First-principles data

Within r2SCAN+rVV10, B₂C₁₇N₅ (Cm) is found to have a magnetization M of 0.00 μB per atom. Within r²SCAN, NbVO4 (Cmmm) is found to have a magnetization M of 0.00 μB per atom. BeCo₂Al₆O₁₂ (R3̄m) was studied in r2SCAN+U, where its magnetization M equals 0.00 μB per atom. CuCo₂InS₄ (I4̄2m) was studied in r²SCAN, where its magnetization M equals 0.00 μB per atom. Within r2SCAN+U+rVV10, nickelous nitrate (Ni(NO₃)₂) (I4₁/a) is found to have a magnetization M of 0.00 μB per atom. CuMg₂AlTe₄ (Pc) was studied in r2SCAN+rVV10, where its magnetization M equals 0.00 μB per atom. K₃Co₂Se₃F (Amm2) was studied in r2SCAN+rVV10 (remark: the magnetic order is undecided), where its magnetization M equals 0.00 μB per atom. FeTeO₃ (Pnma) was studied in r2SCAN+U, where its magnetization M equals 0.00 μB per atom. Within PBEsol, La₃B₃N (P1̄) is found to have a magnetization M of 0.00 μB per atom. Cd₅(BO₃)₂F₄ (P2₁/c) was studied in HSE06, where its magnetization M equals 0.00 μB per atom. Within r²SCAN, La2O3 (R-3c) is found to have a magnetization M of 0.00 μB per atom. Within r²SCAN, Zr8Ga3Ge11AsTe (Amm2) is found to have a magnetization M of 0.00 μB per atom.